Calculated properties

bilayer of PtSSe (Se-Pt-S from the bottom) on PtS2 in AbC AcB stacking, sites lettered from the bottom, anions in capitals, strained to a common lattice by rev-vdW-DF2 in Quantum ESPRESSO on VASP's geometries (remark: not checked against measurements; a Janus layer's step is sensitive to this code's pseudopotentials) → potential step (top vacuum minus bottom vacuum) -355.8 mV
bilayer of GaSe-type Ga2SSe (S-Ga-Ga-Se from the bottom) on HfS2 in AbC CbbC stacking, sites lettered from the bottom, anions in capitals, strained to a common lattice by HSE06-D3(BJ) on r²SCAN+rVV10 geometries (remark: not checked against measurements) → potential step (top vacuum minus bottom vacuum) 281.1 mV
a bilayer of SnSSe (S-Sn-Se from the bottom) on ZrSe2 in AbC BcA stacking, sites lettered from the bottom, anions in capitals, strained to a common lattice by HSE06-D3(BJ) on r²SCAN+rVV10 geometries (remark: not checked against measurements) → potential step (top vacuum minus bottom vacuum) 243.4 mV